Computed values

Q: What does r2SCAN+rVV10 give for Hf3Te4 in C2/m?
A: The first-neighbor distance r(Hf–Te) is 2.84 Å.

Q: What does DFT (r2SCAN) give for MnCo2NiTe6 in R3?
A: The orbital-resolved DOS at EF for Ni 3d (eV⁻¹ per Ni atom) is 0.28, the orbital-resolved DOS at EF for Co 3d (eV⁻¹ per Co atom) is 0.39, the orbital-resolved DOS at EF for Mn 3d (eV⁻¹ per Mn atom) is 0.22, the orbital-resolved DOS at EF for Te 5s (eV⁻¹ per Te atom) is 0.017 and the orbital-resolved DOS at EF for Te 5p (eV⁻¹ per Te atom) is 0.36.

Q: What does DFT (r2SCAN) give for Ga4Y3Si2 in C2/m?
A: The R at λ = 450 nm is 50 %, the R at λ = 550 nm is 59 %, the R at λ = 633 nm is 59 % and the R at λ = 650 nm is 58 %.

Task: estimate the DFT (r2SCAN) result for Ca6Zn5Ge in Cmmm.
Answer: rigidity modulus 27.2 GPa, modulus of elasticity 66.2 GPa, negative ratio of transverse to axial strain 0.22, crystal density 3.66 g/cm^3, bulk modulus −V(∂P/∂V) 39.0 GPa and AU 0.70

Q: What does DFT (r2SCAN) give for Ag2Mg9La in I4_1/amd?
A: The average QTAIM atomic volume of La is 30.4 Å³, the average QTAIM atomic volume of Mg is 12.8 Å³ and the average QTAIM atomic volume of Ag is 56.0 Å³.

Task: estimate the r2SCAN+rVV10 result for GdSbO2Br2 in P4mm.
Answer: electron effective mass m* 0.31 m0

Task: estimate the r2SCAN+rVV10 result for Tl2GeIBrCl2 in I4mm.
Answer: electron density-of-states effective mass 0.94 m0, effective conduction band density of states (300 K) 2.3e+19 per cm³, energy of the next conduction band above the lowest one 0.00 eV, hole effective mass mh* 0.19 m0, mdh* 0.47 m0 and effective DOS Nv (T = 300 K) 8.1e+18 per cm³

Task: estimate the DFT (r2SCAN) result for PdRh9Nb2 in P4/mmm.
Answer: small-sphere absorption in water over the 400–700 nm range 7.6 μm²/μm³ and small-sphere absorption in water over the 700–1350 nm range 2.8 μm²/μm³